First-principles data

Formula  Space group  System  Functional  Remark  Site spin magnetisation (Voronoi-cell integration) [electrons]  d-orbital spin population in the atom's PAW sphere [electrons]
polar orthorhombic HfO2  Pca21  Si–Ti complex (SiHf–TiHf), charge +1, spin 1/2, about C1 symmetry, nucleus: Hf with 7 O at 2.00 to 2.47 Å, 2.47 Å from the atom with the most spin  HSE06  a lower, rearranged state exists; the electron may be partly the host's own  -0.005  -0.004